{"formula": "ordered K₀.₅Rb₀.₅IO₃", "sg": "Pm", "xc": "DFT-PBEsol", "remark": "doubtful: the cell and its end members may not have kept one structure", "mixing energy relative to RbIO₃ and KIO₃ in the Pmn21 structure [meV/atom]": 0.795}